r2SCAN+rVV10 gives the reaction Mo(CO)6 → Mo(CO)5* + CO* at a full inhibitor layer of benzotriazole (bound by benzotriazole → C6H4N3* + ½ H2; 5.0 per nm²), less one molecule per cell, on bare (100) face of TiN (1.78 nm² supercell) a QTAIM charge of the reacting Ti atom at the transition state of 1.90 e, a QTAIM charge of the reacting Mo atom at the transition state of 1.40 e and a QTAIM charge of the reacting C atom at the transition state of 1.21 e.